Computed values

- ordered Ba0.25Ca0.75RuO3 in Pm, no. 6: SevenNet-0 (machine-learned potential) transverse wave speed cT in a polycrystalline solid 2.929 km s⁻¹, θD^el 425.6 K
- CuPdAu7 in P312: EAM (force field) transverse wave speed cT in a polycrystalline solid 1.369 km s⁻¹, θD^el 182.5 K